Q: What does LAK give for the (010) surface of SnGeTe2 [Cm] (8.6 Å film)?
A: The electron affinity χ is 3.81 eV.

Q: What does r2SCAN+D3(BJ) give for a sheet of SnSeS [P1] (2 monolayers) (remark: doubtful)?
A: The electron affinity χ is 5.34 eV.

Q: What does hybrid DFT (HSE06) give for the (11-20) surface of Pb4SnTe5 [R-3m] (4.5 Å film)?
A: The electron affinity χ is 3.47 eV.

Task: estimate the DFT-PBEsol result for an ordered Ga0.5Al0.5As(010) slab [Cm] (10.0 Å thick).
Answer: electron affinity χ 3.99 eV

Q: What does DFT (LDA) give for the (11-20) surface of AuGaTe2 [P3m1] (6.6 Å film)?
A: The electron affinity χ is 4.94 eV.

Q: What does HSE06@PBE give for the (100) surface plane of guanajuatite (Bi2Se3) (5.8 Å thick)?
A: The electron affinity χ is 4.30 eV.

Task: estimate the DFT-PBE result for a Sr2MgB2O6(100) slab [C2/m] (4.0 Å thick).
Answer: electron affinity χ 1.53 eV

Task: estimate the DFT-PBE result for a wurtzite GaP(10-10) slab (10.1 Å thick).
Answer: electron affinity χ 3.80 eV
As measured, GaP (cubic, F-43m) has an electron affinity of 4 eV.

Task: estimate the DFT-PBEsol result for a BaSnS2(010) slab [P2_1/c] (18.0 Å thick).
Answer: electron affinity χ 2.07 eV

Q: What does DFT-PBEsol give for an Al2O3(11-20) slab [R-3] (4.8 Å thick)?
A: The electron affinity χ is 3.50 eV.
Experimentally, Al2O3 (phase not stated) has an electron affinity of 1.92 eV.

Q: What does DFT-PBE give for a sheet of ZrSe3?
A: The electron affinity χ is 4.81 eV.

Q: What does DFT (r2SCAN) give for an InAlO3(10-10) slab [P6_3/mmc] (11.3 Å thick)?
A: The electron affinity χ is 3.84 eV.

Q: What does DFT (LDA) give for a sheet of WSeTe [P-3m1] (3 monolayers) (remark: doubtful)?
A: The electron affinity χ is 3.70 eV.

Q: What does revTPSS give for a (10-10) film of CdTe (roughly 12 angstroms thick)?
A: The electron affinity χ is 3.83 eV.

Task: estimate the DFT-PBEsol result for an In2GaAs3(100) slab [I-4m2] (6.3 Å thick).
Answer: electron affinity χ 4.67 eV

Q: What does HSE06+D3(BJ) give for the (11-20) surface of CdHgSSe [P3m1] (8.6 Å film)?
A: The electron affinity χ is 4.39 eV.